Simulation summary

F-terminated Si$_{0.5}$Ge$_{0.5}$(100)-(2×1) surface with one F per dimer atom, etch step (*Ge)2(*SiF)GeF + HF(g) → (*Ge)2GeF2 + *SiHF (HF breaking the Ge-Si dimer bond), lateral cell area of 1.22 nm² | ωB97M-V//r2SCAN+rVV10 (remark: not checked against measurements; one random arrangement of the alloy) | adsorption energy before reaction (negative if bound): -0.56 eV
SiO$_{2}$(101) (α-cristobalite, 4.9 F/nm²), etch step (*O)3SiF + H(g) → (*O)2SiF• + *OH (H• breaking the Si-O back bond, from the O side), periodic slab with a lateral area of 1.63 nm² | rev-vdW-DF2//r2SCAN+rVV10 (remark: not checked against measurements) | adsorption energy before reaction (negative if bound): -0.07 eV | reaction energy (from the separated reactants to the product): 0.77 eV | reaction energy (from the separated reactants to the product, at the best site found): 0.48 eV
Si(110) surface with each topmost Si atom bonded to one F atom, etch step (*Si)(*SiF)SiF2 + F2(g) → (*Si)SiF3 + *SiF2 (F2 breaking the Si-Si chain bond; once the site has reacted with 1 F2), periodic slab with a lateral area of 1.25 nm² | r2SCAN+rVV10 (remark: not checked against measurements) | adsorption energy before reaction (negative if bound): -0.17 eV | reaction energy (from the separated reactants to the product, at the best site found): -7.94 eV
Cl/Ge(001)-(2×1), reaction AsH3(g) + Cl* → AsH2* + HCl(g) (exchange with a surface group; the two bonds swap partners) at a surface Ge atom, 2.56 nm² slab cell | RPBE//r2SCAN+rVV10 (remark: not checked against measurements) | adsorption energy before reaction (negative if bound): 0.11 eV | reaction energy (from the separated reactants to the separated products): 0.04 eV | reaction energy (from the separated reactants to the adsorbed products, before desorption): 0.72 eV | desorption energy of the gaseous product: -0.67 eV